[r²SCAN with HSE06 band edges] SrBiO₂Br in #63, Sr-site vacancy (VSr), in the growth that favours it most: E_f(q = +2, E_F = E_VBM) = 2.20 eV, E_f(q = -1, E_F = E_VBM) = 4.09 eV, E_f(q = -2, E_F = E_VBM) = 5.23 eV
[HSE06] Ba₂Ta₆O₁₅(TeO₃)₂(001) in #12, half a plane of O termination above Ba, from the bulk band edges: ionization potential = 6.75 eV
[r²SCAN with HSE06 band edges] orthorhombic MgGeN2 in Pna21, C on N's site, site 4a at 0.1 0.14 0.41: trap level E_t − E_v (0/+) = 0.68 eV, donor ionization energy (0/+) = 3.46 eV, acceptor ionization energy (-/0) = 2.00 eV, trap depth E_c − E_t (-/0) = 2.14 eV
[r2SCAN] MgTaIr₂ intermetallic in #139: calculated band gap E_g = 0.00 eV